First-principles data

When InPO4 (orthorhombic, Cmcm) is measured, the density is 4.9 g/cm³ (298 K).
Q: What does r2SCAN give for InPO4 [P3121]?
A: The D_calc is 4.19 g/cm3, the energy above the lowest-energy combination of other phases is 95 meV/atom and the E_coh is 5.02 eV per atom.

Q: What does r2SCAN give for monoclinic Ga2Ti2O7 [P21/c]?
A: The D_calc is 4.18 g/cm3, the energy above the lowest-energy combination of other phases is 97 meV/atom and the E_coh is 5.84 eV per atom.

Task: estimate the r2SCAN result for trigonal MgPtTeO6 [P-31c].
Answer: D_calc 7.21 g/cm3, energy above the lowest-energy combination of other phases -7 meV/atom and E_coh 4.37 eV per atom

Task: estimate the r2SCAN+rVV10 result for Cs2Cd2Te2S [C2/m].
Answer: D_calc 5.01 g/cm3, energy above the lowest-energy combination of other phases 8 meV/atom and E_coh 2.76 eV per atom

When LiGaO2 (orthorhombic, class 2mm, Pna21) is measured, the density is 4.19 g/cm³.
Task: estimate the r2SCAN+rVV10 result for orthorhombic LiGaO2 [Pnma].
Answer: D_calc 5.33 g/cm3, energy above the lowest-energy combination of other phases 41 meV/atom and E_coh 4.80 eV per atom

Task: estimate the r2SCAN result for triclinic LiIn14RuO24 [P-1].
Answer: D_calc 6.74 g/cm3, energy above the lowest-energy combination of other phases 41 meV/atom and E_coh 4.50 eV per atom

Q: What does r2SCAN give for rhombohedral SrNdAlGeO6 [R3]?
A: The D_calc is 6.56 g/cm3 and the energy above the lowest-energy combination of other phases is 34 meV/atom.

Task: estimate the r2SCAN+rVV10 result for tetragonal PbZn5BeIn8Se20 [I-4].
Answer: D_calc 5.50 g/cm3, energy above the lowest-energy combination of other phases 44 meV/atom and E_coh 3.27 eV per atom

Task: estimate the r2SCAN result for tetragonal Ba2NbO4 [I4/mmm].
Answer: D_calc 6.36 g/cm3, energy above the lowest-energy combination of other phases 6 meV/atom, E_coh 6.15 eV per atom and D(E_F) 0.30 per eV per atom

Task: estimate the r2SCAN result for trigonal Zr11PdAu3C10 [P-3].
Answer: D_calc 8.56 g/cm3, energy above the lowest-energy combination of other phases 47 meV/atom, E_coh 6.99 eV per atom and D(E_F) 0.35 per eV per atom

Q: What does r2SCAN+U give for monoclinic CuVO4 [C2/c]?
A: The D_calc is 3.32 g/cm3 and the energy above the lowest-energy combination of other phases is 119 meV/atom.

Task: estimate the r2SCAN result for rhombohedral Cd2Pt3S8 [R-3m].
Answer: D_calc 6.60 g/cm3 and E_coh 3.68 eV per atom

Task: estimate the r2SCANh result for triclinic AgMgGe22O46 [P-1].
Answer: D_calc 6.05 g/cm3 and energy above the lowest-energy combination of other phases 62 meV/atom

Q: What does r2SCAN give for monoclinic Na3YBr6 [P21/c]?
A: The D_calc is 3.58 g/cm3, the energy above the lowest-energy combination of other phases is 11 meV/atom and the E_coh is 3.47 eV per atom.

Task: estimate the r2SCAN+rVV10 result for orthorhombic CsAg2VSeS3 [Ama2].
Answer: D_calc 4.41 g/cm3, energy above the lowest-energy combination of other phases 26 meV/atom and E_coh 3.79 eV per atom

Task: estimate the r2SCAN result for InTh2N3 [P3m1].
Answer: D_calc 8.63 g/cm3, energy above the lowest-energy combination of other phases 245 meV/atom and E_coh 5.97 eV per atom

Q: What does r2SCANh give for triclinic Sn7Ge15IrO44(AsO4) [P1] (spin-paired calculation)?
A: The D_calc is 5.22 g/cm3.

Q: What does r2SCAN+rVV10 give for monoclinic RbW3O7F5 [C2/m]?
A: The D_calc is 6.01 g/cm3, the energy above the lowest-energy combination of other phases is 42 meV/atom and the E_coh is 5.76 eV per atom.

Q: What does r2SCAN give for CeHfN2 [R-3m]?
A: The D_calc is 10.66 g/cm3, the energy above the lowest-energy combination of other phases is -62 meV/atom, the E_coh is 6.85 eV per atom and the D(E_F) is 0.48 per eV per atom.

Q: What does r2SCAN give for FeIrGaGe [F-43m]?
A: The D_calc is 11.93 g/cm3, the energy above the lowest-energy combination of other phases is 249 meV/atom, the E_coh is 4.70 eV per atom and the D(E_F) is 0.35 per eV per atom.

Task: estimate the r2SCAN+rVV10 result for tetragonal Zn2SbI [I-42d].
Answer: D_calc 5.19 g/cm3, energy above the lowest-energy combination of other phases 40 meV/atom and E_coh 2.14 eV per atom

Task: estimate the r2SCAN+rVV10 result for orthorhombic BaW4N6 [Pmm2].
Answer: D_calc 11.58 g/cm3, energy above the lowest-energy combination of other phases -80 meV/atom, E_coh 6.68 eV per atom and D(E_F) 0.13 per eV per atom

Q: What does r2SCAN+rVV10 give for tetragonal NaLiHgSiS4 [I-4]?
A: The D_calc is 3.69 g/cm3, the energy above the lowest-energy combination of other phases is 6 meV/atom and the E_coh is 3.54 eV per atom.

Experiment gives YAl3 (phase not stated) a density of 3.613 g/cm³ (X-ray density).
Task: estimate the LDA result for α-YAl3.
Answer: D_calc 3.78 g/cm3, energy above the lowest-energy combination of other phases 6 meV/atom and D(E_F) 0.39 per eV per atom

Q: What does r2SCAN+rVV10 give for monoclinic MoAs23Te12Se24 [Pm]?
A: The D_calc is 5.59 g/cm3, the energy above the lowest-energy combination of other phases is 21 meV/atom, the E_coh is 2.96 eV per atom and the D(E_F) is 0.00 per eV per atom.

When V2O5 (Pmmn) is measured, the density is 3.357 g/cm³.
Task: estimate the r2SCAN+U result for γ′-V2O5 [Pnma].
Answer: D_calc 3.13 g/cm3 and energy above the lowest-energy combination of other phases 16 meV/atom

Q: What does r2SCAN+rVV10 give for rhombohedral ordered Cd0.75Zn0.25O [R32]?
A: The D_calc is 5.32 g/cm3, the energy above the lowest-energy combination of other phases is 212 meV/atom and the E_coh is 3.32 eV per atom.

Task: estimate the r2SCAN result for orthorhombic Ti5TaAlSnO [Pmn21].
Answer: D_calc 6.84 g/cm3 and energy above the lowest-energy combination of other phases 61 meV/atom

Task: estimate the r2SCAN+rVV10 result for tetragonal La5RhSb4 [P4/nmm].
Answer: D_calc 6.44 g/cm3, energy above the lowest-energy combination of other phases 129 meV/atom, E_coh 5.06 eV per atom and D(E_F) 0.13 per eV per atom

Q: What does r2SCAN+rVV10 give for K2TaNbTe4 [P-6m2]?
A: The D_calc is 6.47 g/cm3, the energy above the lowest-energy combination of other phases is 70 meV/atom and the E_coh is 4.10 eV per atom.

Q: What does r2SCAN give for triclinic Na5Ir4O12 [P-1]?
A: The D_calc is 7.04 g/cm3, the energy above the lowest-energy combination of other phases is 43 meV/atom and the E_coh is 4.45 eV per atom.

Q: What does r2SCAN give for rhombohedral Cu2SnP [R-3m]?
A: The D_calc is 6.60 g/cm3, the energy above the lowest-energy combination of other phases is 185 meV/atom, the E_coh is 3.52 eV per atom and the D(E_F) is 0.28 per eV per atom.